BaSrSbI [R3m] by HSE06 -> calculated band gap 1.79 eV
AuGeAs [C2] by HSE06 -> calculated band gap 0.45 eV
BaTe₂O₆ [Cmcm] by HSE06 -> calculated band gap 3.33 eV
Li₄Cr₃Ti₂V₃O₁₆ [P1] by r2SCAN+U -> calculated band gap 0.94 eV
Sc3Co2In [P4/mmm] by r2SCAN -> calculated band gap 0.00 eV
strontium iron titanium oxide (Sr₃Fe₂TiO₉) [P4/mmm] by HSE06 -> calculated band gap 0.00 eV
KSrI2Br [Cmcm] by HSE06 -> calculated band gap 4.77 eV
ScNbCo2Sb2 [Pmn21] by r2SCAN -> calculated band gap 0.94 eV
Cs2Ca2P6O18·2H2O [P21/c] by HSE06 -> calculated band gap 7.23 eV
rubidium holmium thorium telluride (Rb₃Ho₃ThTe₈) [R-3m] by HSE06 (remark: 4f levels left out) -> calculated band gap 1.90 eV
tin vanadium sulfide (SnV₃S₆) [P6₃22] by HSE06 -> calculated band gap 0.46 eV
NaBa₄B₃N₆ [Im-3m] by HSE06 -> calculated band gap 3.21 eV